Simulation summary

At the BEEF-vdW level, the (11-20) surface of Nb4InC2Bi (P-6m2) (8.1 Å film) shows a work function Φ of 4.11 eV.